| Crystal | Symmetry | Functional | Electron effective mass m* [m_0] |
|---|---|---|---|
| Au1 I1 | P42/ncm | DFT-LDA | 0.50 |